Simulation summary

| Compound | Symmetry | Theory | Result |
|---|---|---|---|
| trigonal PtLaI | #164 | LDA (VWN) | hole mass (harmonic mean over directions) 0.699 m_e |
| Cd4ZrTiO8 | P2221 | GGA-PBEsol | hole mass (harmonic mean over directions) 1.590 m_e; median energy of the optical transitions 6.192 eV; energy of mixing from Cd2TiO4 and Cd2ZrO4 in the P4322 structure 3.653 meV/atom |